When a surface Al atom (bonded to 6 O; 1.6 Å below the adsorbate-free surface's top heavy atom) beside reacted H2S (split into SH (on Al) and H (on O)) on OH-terminated α-Al₂O₃(11̄02) with terminal and bridging OH densities of 4.1 and 4.1 nm⁻², respectively (surface coverage 0.82 nm⁻²) is calculated with r2SCAN+rVV10 (remark: other products may be lower), the distance from Al to its nearest bonded O neighbour is 1.78 Å and the maximum bond distance r_max(Al–O) is 2.04 Å.